| formula | symmetry | case | functional | remark | result |
|---|---|---|---|---|---|
| Br6 Sn1 Zr1 | C2/m | nanosheet, 2-layer | rVV10 | doubtful | mean electron effective mass 0.92 m_e |
| In2Al5GaSe4S4 | Cm | - | r²SCAN+D3(BJ) | - | hole mass (harmonic mean over directions) 0.471 m_e |